DFT results

CdHg₆SeTe₆ [Imm2], thallium substitutional on mercury (site 1 of 3), 1 in every 12 substituted; N12 (remark: doubtful: it includes the strain energy of another functional's geometry); substitutional energy 0.45 eV
BaSrHg4 [F-43m]; AM05; DOS within ~0.4 eV of EF 0.687 states/eV per atom